Calculated properties

intermetallic NbPtCu4 (space group F-43m, cubic) | LDA | formation energy -0.2 eV per atom
indium aluminum nitride In2AlN3 (space group P3m1, trigonal), -1.5% uniaxial deformation along [0001], cell otherwise fixed | SevenNet-0+D3(BJ) (machine-learned potential) | strain energy Es 3.056 meV per atom | uniaxial normal stress (compression negative) -4.734 GPa
intermetallic NiRhCu8 (space group P2/m, monoclinic) | LDA | electronic density of states near the Fermi level (within about 0.4 eV) 0.563 states/eV per atom
Zr2GeN (space group P63/mmc, hexagonal) | HSE06 | calculated energy band gap 0.0 eV
Sr2SbH (space group P4/nmm, tetragonal) | PET-MAD-S 1.6 (machine-learned potential) (remark: without LO-TO splitting) | top zone-centre optical mode 945 cm^-1
HfV2WN4 (space group Pmm2) | r²SCAN (remark: doubtful) | e-ph coupling constant 0.184 | conduction-electron mean free path at 300 K 7.910 nm
yttrium aluminum nitride Y5AlN6 (space group Cmmm, orthorhombic) | r2SCAN+D3(BJ)-ATM | calculated smallest direct gap 0.913 eV
WSTe (space group R3m, rhombohedral), under 2 GPa pressure | rev-vdW-DF2 | volume per atom 21 A^3/atom